diffusion of the interstitial C along the Σ5 (310)[001] symmetric tilt grain boundary in CsCl-type RhAl / r2SCAN (remark: not checked against measurements) / defect formation energy at the boundary minus that of the same defect in bulk RhAl: -2.96 eV